| compound | space group | system | method | result |
|---|---|---|---|---|
| Sr$_{2}$PtAl intermetallic | #160 | +1% uniaxial strain along [11-20] | DFT (r2SCAN) | lowest zone-centre optic mode frequency (negative when imaginary) 67.29 cm⁻¹ |
| Cd2ZnS2Se | Imm2 | - | DFT (r2SCAN) | lowest zone-centre optic mode frequency (negative when imaginary) 52.78 cm⁻¹; average lattice thermal conductivity at room temperature 9.171 W/(m·K); directionally averaged lattice thermal conductivity at room temperature without isotope scattering 9.480 W/(m·K) |
| TaVPt$_{6}$ intermetallic | #65 | +0.8% biaxial strain in the (001) plane | PET-OMat-S (machine-learned potential) | lowest zone-centre optic mode frequency (negative when imaginary) 47.65 cm⁻¹ |
| europium dicarbide (EuC$_{2}$) | #139 | +3% biaxial strain in the (001) plane | DFT-PBEsol | lowest zone-centre optic mode frequency (negative when imaginary) 203.7 cm⁻¹ |
| lead(II) metasilicate (PbSiO$_{3}$) | #221 | - | DFT (LDA) | lowest zone-centre optic mode frequency (negative when imaginary) 142.3 cm⁻¹ |
| ordered Al$_{0.25}$In$_{0.75}$Te | #221 | - | DFT-PBEsol | lowest zone-centre optic mode frequency (negative when imaginary) 34.27 cm⁻¹ |
| Sr2MgZn | P4/mmm | - | DFT (r2SCAN) | lowest zone-centre optic mode frequency (negative when imaginary) 78.18 cm⁻¹ |
| sodium copper iodide Na$_{4}$CuI$_{5}$ | #71 | - | DFT-PBEsol | lowest zone-centre optic mode frequency (negative when imaginary) -84.75 cm⁻¹; mean high-frequency relative permittivity 4.331; directionally averaged long-wavelength refractive index 2.081 |
| LaSiAl$_{3}$ | #107 | - | hybrid DFT (HSE06) | lowest zone-centre optic mode frequency (negative when imaginary) 120.3 cm⁻¹ |
| CrAg$_{8}$ intermetallic | #139 | - | SevenNet-l3i5 (machine-learned potential) | lowest zone-centre optic mode frequency (negative when imaginary) 84.09 cm⁻¹ |
| CdZnPb$_{2}$Bi$_{4}$ intermetallic | #82 | - | DFT (r2SCAN) | lowest zone-centre optic mode frequency (negative when imaginary) 18.56 cm⁻¹ |
| RbK2H2F | I4/mmm, tetragonal | ε_biax = +0.75% in the (001) plane | DFT (r2SCAN) | lowest zone-centre optic mode frequency (negative when imaginary) 59.32 cm⁻¹; mean high-frequency relative permittivity 2.384; directionally averaged long-wavelength refractive index 1.544; optical anisotropy Δn (n$_{e}$ − n$_{o}$) 0.003 |